Pd<sub>2</sub>TeSe<sub>3</sub> [P2<sub>1</sub>, No. 4], two-dimensional (2D) nanosheet, 2 layers thick / rev-vdW-DF2 / cleaving energy: 0.53 J m⁻²